DFT (PBEsol) predicts that a neutral sulfur self-interstitial in ZrSc₆S₈ [#225] (30-atom supercell, elemental reference states) has an energy of formation of 2.24 eV. r2SCAN+D3(BJ)-ATM predicts that tungsten substituting for germanium in ilmenite-type magnesium metagermanate [#148] (1/8 substitution) (remark: doubtful: the run may have ended in a false, metastable or unconverged electronic or spin state) has a substitutional energy of 1.38 eV. BEEF-vdW predicts that Sr₂KCsSTe₂ [#8] has an average electron effective mass of 0.29 m_0. mBEEF predicts that ScRu2Ga2 [P4/mbm] has an electronic density of states near the Fermi level (within about 0.2 eV) of 0.341 states/eV per atom. DFT (PBEsol) gives Pd₂Nb₅ [#139] (remark: without LO-TO splitting) an ω_max(Γ) of 243 cm-1. DFT (PBEsol) gives Pd₇Sc₃ [#12] an enthalpy of formation of -0.90 eV atom⁻¹. hybrid DFT (HSE06) gives Pt4Cu5 [I4/mmm] a calculated E_gap of 0.00 eV. AM05 gives an ordered Mg₀.₅Zn₁.₅Rh(0 1 0) slab [#11] (film 6.0 angstroms in thickness) a work function Φ of 3.94 eV.